Compound; Case; Method; Remark; Result
crystalline Ir3V on amorphous HfSiO4, interfacial oxygen 7 nm⁻²; -; DFT-r2SCAN; "a learned potential made the glass; this method failed its lab check"; Φ_m,eff 6.095 eV
Ta(110) coating on baddeleyite-type ZrO2(−111); -; r²SCAN+rVV10 with HSE06 band edges; -; φ_Bn 1.30 eV
Zr3Ir deposited on AlN(000-1); -; DFT-r2SCAN; -; interfacial energy σ 1.05 J/m2
SnO2(110) grown on Mg2Si(110); -; r²SCAN+rVV10 with HSE06 band edges; -; "valence band offset (SnO2 relative to Mg2Si) -3.52 eV; conduction band offset (SnO2 relative to Mg2Si) -1.20 eV"
amorphous Ge0.7Si0.3O2 in contact with 1L WS2; -; r²SCAN with hybrid band edges; "a learned potential made the glass; this method failed its lab check"; "conduction band offset (Ge0.7Si0.3O2 relative to WS2) 1.052 eV; valence band offset (WS2 relative to Ge0.7Si0.3O2) 4.305 eV"
amorphous Ga0.9Er0.1O1.09N0.27 in contact with GaN; -; r²SCAN with hybrid band edges; "a learned potential made the glass; 4f levels left out"; valence band offset (GaN relative to Ga0.9Er0.1O1.09N0.27) 0.449 eV
Mg3La on Si(111); -; r²SCAN with HSE06 band edges; this method failed its lab check; "φ_Bn 0.26 eV; φ_Bp 0.86 eV"
Gd2Ti2O7(100) covered by TiGa3(112); -; r²SCAN+rVV10 with HSE06 band edges; "this method failed a lab check: a barrier's change between two metals on one substrate; 4f levels left out"; "φ_Bn 1.39 eV; φ_Bp 3.10 eV"
amorphous Be0.8Al0.2O1.1 on GaN; -; dielectric-dependent PBE0; a learned potential made the glass; calculated energy gap of the insulator 8.000 eV
Cmcm Gd3NbO7(010) on Fm-3m MnS(100); -; r²SCAN+rVV10 with HSE06 band edges; 4f levels left out; "valence band offset (Gd3NbO7 relative to MnS) -1.04 eV; conduction band offset (Gd3NbO7 relative to MnS) 0.40 eV"
GaSb(110) on top of AgInSe2(110); -; r²SCAN+rVV10; -; "W_sep 1.11 J/m2; shortest interfacial contact distance 2.44 angstrom; interfacial dipole -0.31 eV"
Sr deposited on Si(001); -; DFT-r2SCAN; -; interfacial energy σ -0.51 J/m2
Fe(110) on top of LaCrO3(100); -; r²SCAN+rVV10; -; "shortest interfacial contact distance 1.90 angstrom; interfacial dipole 1.59 eV"
Y4C5(110) on top of SrGeO3(10-1); -; r²SCAN+rVV10; this method failed a lab check: work of separation; W_sep 1.27 J/m2
Pnma Ba3GeO(010) on Cmc21 Ge2ON2(110); -; r²SCAN+rVV10; -; "W_sep 2.77 J/m2; shortest interfacial contact distance 1.75 angstrom; interfacial dipole -2.93 eV"
Cu(001) coating on InTaO4(010); -; r²SCAN+rVV10; this method failed a lab check: a work of adhesion's change between two substrates; "W_sep 1.43 J/m2; interfacial work of adhesion (bounded above by 2γ of the metal) 1.43 J/m2; wetting angle 107 °"
TaCr2 on InP(001); -; DFT-r2SCAN; -; interfacial energy σ 0.59 J/m2
largely disordered LuW on amorphous Al2O3 with 4.5 O/nm² between them; -; DFT-r2SCAN; "a learned potential made the glass; this method failed its lab check"; Φ_m,eff 3.496 eV
N incorporated on Ge or Si sites at the boundary between the Si0.75Ge0.25 layer and the underlying Si(110); incorporated dose: 1.19x10^14 at/cm2; DFT-r2SCAN; "another sort of site lies lower; the alloy is an ordered stand-in"; "E_rel of the interface interstitial vs. the main interface site -0.26 eV; energy for Si-site substitution in the second Si0.75Ge0.25 atomic layer with respect to the main interfacial site 0.03 eV; energy for Ge-site substitution in the second Si0.75Ge0.25 atomic layer with respect to the main interfacial site 0.00 eV; E(Ge site, bulk Si0.75Ge0.25) − E(main interface site) -0.04 eV; E(Si site, bulk Si0.75Ge0.25) − E(main interface site) 0.12 eV; E_rel of an interstitial in the Si0.75Ge0.25 interior vs. the main interface site -0.24 eV"
largely disordered Zn3Nb on amorphous Al2O3; -; DFT-r2SCAN; "a learned potential made the glass; this method failed its lab check"; Φ_m,eff 4.008 eV
NbP(103) on top of CuInS2(101); -; r²SCAN+rVV10; -; "shortest interfacial contact distance 2.22 angstrom; interfacial dipole -0.29 eV"
CoSi on amorphous ZrO2; -; DFT-r2SCAN; "a learned potential made the glass; this method failed a lab check: effective work function on HfO₂"; Φ_m,eff 4.110 eV
Mg(0001) on top of CaAl4O7(11-1); -; r²SCAN+rVV10; -; shortest interfacial contact distance 1.97 angstrom
ScAl3N4(010) on top of Ti(10-11), which rearranged; -; r²SCAN+rVV10; "an idealized interface; this method failed its lab check"; "relaxed-ion A/C of the interface -1.3 m²/F; additional equivalent oxide thickness (EOT) including ionic relaxation -0.5 angstrom"